DFT-r2SCAN gives an O atom (bonded to 3 In and 1 Zn; 2.79 Å from the defect) at an O vacancy with one H 2.7 Å away (charge -1; as H on metal; the missing O was bonded to 3 In and 1 Zn; the metals nearest to the vacant site are In at 1.5 Å, In at 2.1 Å, Zn at 2.2 Å, In at 2.4 Å and In at 3.7 Å) in amorphous In-Zn oxide (In:Zn = 2:1) (remark: not checked against measurements; a learned potential made the glass; it may ionize in a larger cell; metals trap two of the electrons, and in HSE06 such forms are almost never as stable as charge +1; without the cell's charged background, about 0.2 eV higher per unit of positive charge; with the core hole its sign may differ) a ΔE_B(O 1s, initial state) with respect to the pristine-film O average of -0.29 eV and an initial-state O 1s core-level binding energy shift relative to the same atom in the defect-free structure of -0.13 eV.

DFT-r2SCAN predicts that an O atom (bonded to 2 In and 1 Ga; 3.73 Å from the defect) at an O vacancy (charge 0; the missing O was bonded to 2 In and 1 Ga; nearest metals Ga at 1.5 Å, In at 1.8 Å, In at 2.3 Å, Ga at 3.4 Å and Ga at 3.4 Å) in amorphous ternary oxide containing indium and gallium in a mole ratio of 1 to 2 (remark: not checked against measurements; a learned potential made the glass; with the core hole its sign may differ) has a ΔE_B(O 1s, initial state) with respect to the pristine-film O average of -0.61 eV and an initial-state O 1s core-level binding energy shift relative to the same atom in the defect-free structure of 0.02 eV.